Simulation summary

Compound & Space group & System & Functional & Remark & Result & experiment \\
\hline
YTiO$_3$Cl & No. 12 & - & r2SCAN & - & highest Γ-point phonon frequency without LO–TO splitting 762 cm⁻¹; position of the strongest Raman peak between 120 and 400 cm⁻¹ 121 cm⁻¹; differential Raman cross-section per unit volume of the most intense peak between 120 and 400 cm⁻¹ 885.3 10⁻⁹ per cm and steradian; total Raman scattering efficiency in the 120–400 cm⁻¹ range (excluding LO modes) 1492.4 10⁻⁹ per cm and steradian; integrated intensity of the strongest Raman peak between 120 and 400 cm⁻¹ relative to the whole spectrum 36 % & - \\
PbHgSeS & No. 156 & - & HSE06+D3 & - & calculated smallest direct gap 1.55 eV; crystallographic density D$_x$ 7.92 g/cm3 & - \\
Gd$_2$SnS$_2$I$_4$ & No. 164 & element: I & r2SCAN+rVV10 & - & main component V$_{zz}$ of the iodine EFG tensor -2.00 10²¹ V/m²; I quadrupolar asymmetry parameter η$_Q$ 0.00; quadrupole coupling constant (QCC) of iodine-127 33.30 MHz; highest ν$_{NQR}$(¹²⁷I) 10.00 MHz & - \\
Li5AgAs2 & P-4m2 & - & HSE06 & - & magnetization M 0.00 μB per atom & - \\
LiMoP & No. 216 & - & r2SCAN & - & magnetization M 0.36 μB per atom & - \\
elpasolite caesium lithium yttrium chloride & - & - & time-dependent LDA & - & position of the main maximum of −Im(1/ε) in TD-DFT 21.1 eV & - \\
MgIr2Ga & Fm-3m & - & PBEsol & - & bulk resistivity at room temperature 2.9 uOhm cm & - \\
Ac$_2$OsIrI & No. 187 & - & r2SCAN+rVV10 & the magnetic order is undecided & magnetization M 0.00 μB per atom & - \\
barium orthoborate & No. 167 & - & r2SCAN+rVV10 & - & ΔE$_f$ -3.07 eV per atom & - \\
NaHfF$_5$ & No. 62 & - & r2SCAN & - & V/N 14.2 Å3/atom & - \\
K2OsONI5 & Pnma & - & HSE06 & - & calculated E$_{gap}$ 2.76 eV & - \\
CsZnSb2 & P21/c & temperature: 300 & Boltzmann equation in PET-MAD, on a structure that the potential relaxed and DFT didn't & - & directionally averaged lattice contribution to the thermal conductivity at room temperature (MLFF + BTE) 0.33 W/(m K); maximum directional lattice thermal conductivity κ$_{lat}$ at room temperature (BTE with MLIP force constants) 0.43 W/(m K); lattice thermal conductivity along the least conductive direction at room temperature (BTE, machine-learned potential) 0.19 W/(m K); lattice thermal conductivity anisotropy ratio κ$_{max}$/κ$_{min}$ at room temperature (BTE, machine-learned potential) 2.21; directionally averaged lattice thermal conductivity κ$_L$ of the isotopically pure crystal at room temperature from the phonon BTE with an ML potential 0.33 W/(m K); avg. phonon linewidth/frequency (300 K, BTE, ML potential) 4.1 % & - \\
YAl$_2$SbS$_6$ & No. 6 & - & r2SCAN+rVV10 & - & calculated smallest direct gap 1.96 eV & - \\
TmZn$_2$ & No. 74 & - & r2SCAN & - & crystallographic density D$_x$ 8.80 g/cm3; energy above the convex hull of competing phases -47 meV/atom; total DOS at the Fermi energy 0.48 per eV per atom & - \\
hafnon (hafnium(IV) silicate) & - & - & HSE06 & - & high-frequency dielectric constant 3.53; frequency of the lowest Γ-point optical mode 151 cm⁻¹; frequency of the highest optical mode at the Γ point (LO–TO splitting included) 1118 cm⁻¹ & HfSiO4 (phase not stated): electronic permittivity = 3.8 \\
AuAlSe$_2$ & No. 122 & - & r2SCAN & - & ΔE$_f$ -0.56 eV per atom & - \\